Calculated properties

Task: estimate the GFN1-xTB (tight binding) result for WTiSSe3 (P3m1, trigonal) (ε_biax = +3% in the (0001) plane).
Answer: D(E) averaged from about 0.2 eV below to about 0.2 eV above E_F 0.343 states/eV per atom, energy difference ΔE with respect to the unstrained lattice 15.68 meV per atom and average in-plane normal stress (+ tensile, − compressive) 4.337 GPa